First-principles data

## Ti6PtGe2 in P-62m, (10-10) surface, 6.2 Å film
HSE06 results
computed energy band gap: 0.00 eV

## Nb2CSTe in P3m1, sheet, 3 layers
r2SCAN+D3(BJ) results
computed energy band gap: 0.00 eV